Calculated properties

At the DFT-PBEsol level, Li8Pb (I4/mmm) (at the lattice parameters of Li8Ge) shows an average nearest-neighbor distance of 2.761 Å and an avg. NN distance at the Pb site (12 neighbors) of 2.886 Å. According to DFT-PBEsol, VMnFeIn (F-43m) (at the lattice parameters of VMnFeAl) has an average nearest-neighbor distance of 2.462 Å and an avg. NN distance at the In site (8 neighbors) of 2.462 Å. At the HSE06+D3 level, Mg2Al2Se5 (P-3m1) (+3% shear strain between [1-100] and [0001]) shows an average nearest-neighbor distance of 2.450 Å, a min. Al–1NN distance of 2.281 Å and a maximum first-shell bond length around aluminum of 2.465 Å. According to DFT-r2SCAN, MgLaNi2Ga2 (P-3m1) (+2.4% biaxial strain in the (0001) plane, other dimensions held) has an average nearest-neighbor distance of 2.617 Å, a min. Mg–1NN distance of 2.682 Å and a maximum first-shell bond length around magnesium of 2.868 Å. At the DFT-PBEsol level, PtNi7 (P-6m2) (on the lattice of CoNi7) shows an average nearest-neighbor distance of 2.421 Å and an avg. NN distance at the Pt site (12 neighbors) of 2.461 Å. According to DFT-r2SCAN, Ca8Pt (Fm-3m) (at the lattice parameters of Ca8Co) has an average nearest-neighbor distance of 3.044 Å and an avg. NN distance at the Pt site (6 neighbors) of 2.789 Å. According to DFT-r2SCAN, CeLi2In (P4/mmm) (shear strain of +3% between the [001] and [100] directions) (remark: doubtful: the cell may not be fully relaxed) has an average nearest-neighbor distance of 2.891 Å and a min. In–1NN distance of 2.845 Å. According to DFT-r2SCAN, kotulskite (PdTe) (P63/mmc) (+2.25% shear strain between [1-100] and [0001]) has an average nearest-neighbor distance of 2.786 Å, a min. Te–1NN distance of 2.784 Å and a maximum first-shell bond length around tellurium of 2.839 Å. According to DFT-PBEsol, Sr2CuCrO3S (Pmmn) (spins up-down-up-down) has an average nearest-neighbor distance of 2.170 Å. At the DFT-r2SCAN level, Nb8V (I4/mmm) (uniaxial strain ∥ [001]: -2.4%, transverse dimensions constant) shows an average nearest-neighbor distance of 2.771 Å, a min. Nb–1NN distance of 2.754 Å and a maximum first-shell bond length around niobium of 3.321 Å. According to DFT-r2SCAN, Ti4CrN5 (R-3m) (at the lattice parameters of Hf4CrN5) has an average nearest-neighbor distance of 2.210 Å and an avg. NN distance at the Ti site (6 neighbors) of 2.226 Å. At the DFT-r2SCAN level, ε-Ti2N ((100) in-plane biaxial strain of +2.4%, no out-of-plane cell relaxation) shows an average nearest-neighbor distance of 2.104 Å, a min. N–1NN distance of 2.104 Å and a maximum first-shell bond length around nitrogen of 2.106 Å. At the DFT-HSE06 level, SrPdO3 (P63/mmc) (at the lattice parameters of SrNiO3) shows an average nearest-neighbor distance of 2.102 Å and an avg. NN distance at the Pd site (6 neighbors) of 1.954 Å. According to DFT-r2SCAN, ScRhGe (P-62m) (uniaxial strain ∥ [11-20]: +1.6%, transverse dimensions constant) has an average nearest-neighbor distance of 2.621 Å, a min. Rh–1NN distance of 2.521 Å and a maximum first-shell bond length around rhodium of 3.132 Å. At the DFT-r2SCAN level, MgSc2Ge2 (P4/mbm) (shear strain of +1.5% between the [001] and [110] directions) shows an average nearest-neighbor distance of 2.649 Å, a min. Mg–1NN distance of 2.752 Å and a maximum first-shell bond length around magnesium of 2.752 Å. At the rev-vdW-DF2 level, NbV2Se4Te2 (P3m1) (on the lattice of NbMo2Se4Te2) shows an average nearest-neighbor distance of 2.608 Å and an avg. NN distance at the V site (6 neighbors) of 2.512 Å. At the DFT-r2SCAN level, IrPd2Ge4 (P-1) (uniaxial strain ∥ [001]: +2%, transverse dimensions constant) shows an average nearest-neighbor distance of 2.523 Å, a min. Ge–1NN distance of 2.502 Å and a maximum first-shell bond length around germanium of 2.672 Å. According to DFT-r2SCAN, PbCd2Se2Te (P3m1) (at the lattice parameters of PbMg2Se2Te) has an average nearest-neighbor distance of 2.874 Å and an avg. NN distance at the Cd site (6 neighbors) of 2.864 Å. At the DFT-r2SCAN level, GaAl4PAs4 (R3m) (shear strain of +1.12% between the [1-100] and [11-20] directions) shows an average nearest-neighbor distance of 2.425 Å, a min. Al–1NN distance of 2.375 Å and a maximum first-shell bond length around aluminum of 2.458 Å. At the DFT-r2SCAN level, MnP-type WP (Pnma) (+1.8% shear strain between [001] and [100]) shows an average nearest-neighbor distance of 2.462 Å, a min. W–1NN distance of 2.442 Å and a maximum first-shell bond length around tungsten of 2.572 Å. At the DFT-r2SCAN level, PtTe2 (P-3m1) ((0001) in-plane biaxial strain of +2%, no out-of-plane cell relaxation) shows an average nearest-neighbor distance of 2.730 Å, a min. Te–1NN distance of 2.730 Å and a maximum first-shell bond length around tellurium of 2.730 Å. At the r²SCAN+D3(BJ) level, AgTe2O5 (C2/c) ((001) in-plane biaxial strain of +1.6%, no out-of-plane cell relaxation) shows an average nearest-neighbor distance of 1.919 Å, a min. O–1NN distance of 1.865 Å and a maximum first-shell bond length around oxygen of 2.183 Å. According to DFT-PBEsol, Sn2STe (P4/mmm) (on the lattice of Pb2STe) has an average nearest-neighbor distance of 3.096 Å and an avg. NN distance at the Sn site (6 neighbors) of 3.101 Å. According to DFT-PBEsol, NaMgYI6 (P312) (at the lattice parameters of NaMgBiI6) has an average nearest-neighbor distance of 2.967 Å and an avg. NN distance at the Y site (6 neighbors) of 3.006 Å. At the DFT-r2SCAN level, LiInPb2O6 (P-31m) (at the lattice parameters of LiGaPb2O6) shows an average nearest-neighbor distance of 2.080 Å and an avg. NN distance at the In site (6 neighbors) of 2.124 Å. At the DFT-r2SCAN level, Pb2PtO2F2 (I4/mmm) (on the lattice of Ba2PtO2F2) shows an average nearest-neighbor distance of 2.389 Å and an avg. NN distance at the Pb site (8 neighbors) of 2.728 Å. At the DFT-r2SCAN level, HfNi2Si2 (I4/mmm) (uniaxial strain ∥ [110]: +1%, transverse dimensions constant) shows an average nearest-neighbor distance of 2.374 Å, a min. Si–1NN distance of 2.250 Å and a maximum first-shell bond length around silicon of 2.303 Å. According to DFT-r2SCAN, a 2D sheet of ZrSnS2Se2 (-0.5% equibiaxial in-plane strain) has an average nearest-neighbor distance of 2.598 Å, a distance between the outermost atomic planes of 3.213 Å, a min. S–1NN distance of 2.534 Å and a maximum first-shell bond length around sulfur of 2.685 Å. At the DFT-r2SCAN level, ordered NbSe0.5S0.5 (Cm) ((001) in-plane biaxial strain of +2%, no out-of-plane cell relaxation) shows an average nearest-neighbor distance of 2.573 Å, a min. Se–1NN distance of 2.586 Å and a maximum first-shell bond length around selenium of 2.751 Å. At the DFT-r2SCAN level, LaFeCuAl5 (Imm2) (shear strain of +6.75% between the [001] and [010] directions) shows an average nearest-neighbor distance of 2.482 Å, a min. La–1NN distance of 3.228 Å and a maximum first-shell bond length around lanthanum of 3.684 Å. According to DFT-r2SCAN, AlB2-type NbB2 (P6/mmm) (+6.75% shear strain between [1-100] and [11-20]) has an average nearest-neighbor distance of 1.960 Å, a min. B–1NN distance of 1.737 Å and a maximum first-shell bond length around boron of 1.853 Å. At the DFT-r2SCAN level, BaB2O4 (R3c) (uniaxial strain ∥ [0001]: +2%, transverse dimensions constant) shows an average nearest-neighbor distance of 1.533 Å, a min. O–1NN distance of 1.318 Å and a maximum first-shell bond length around oxygen of 1.415 Å.